When neutral Co_Ni (next to 4 Mn and 8 Ni) in Ni5CoFeMn (space group P4/mmm, #123) (32-site supercell) is calculated with PBEsol, the average outward relaxation of the first-neighbor shell around the defect is -0.005 angstrom and the largest host-atom relaxation distance is 0.012 angstrom.
We ran PBE on neutral V_As in aluminium arsenide (AlAs) (space group I-4m2, #119) ((001)-oriented, in-plane biaxial strain of +1.5%, supercell size 32 atoms) and found that its average outward relaxation of the first-neighbor shell around the defect is -0.206 angstrom and its largest host-atom relaxation distance is 0.228 angstrom.
When a neutral Ge vacancy (site 5 of 6) in Ge3Si (space group P3m1) (32-atom cell) is calculated with PBE, the average outward relaxation of the first-neighbor shell around the defect is -0.211 angstrom and the largest host-atom relaxation distance is 0.327 angstrom.
We ran LDA on neutral Ge_Si in ordered RuGe0.25Si0.75 (space group R3, #146) (32-site supercell) and found that its average outward relaxation of the first-neighbor shell around the defect is 0.019 angstrom and its largest host-atom relaxation distance is 0.052 angstrom.